According to RPBE + harmonic transition-state theory on rescaled rev-vdW-DF2 geometries and vibrations, inward diffusion of F at the Al-terminated γ-TiAl(110) surface (indices of the four-atom cell, 1.5 F atoms/nm², from its most stable site up to 2.15 Å deep to that 2.15 to 5 Å deep) (remark: not checked against measurements) has a log₁₀(k/s⁻¹) at 200 °C of 7.3, a log₁₀(k/s⁻¹) at 300 °C of 8.2 and a log₁₀(k/s⁻¹) at 400 °C of 8.9.